At the DFT (r2SCAN) level, CoIrO8Sb2 in P-1 (biaxially strained by +0.75% in the (010) plane) shows a volume of 11 Å³/atom.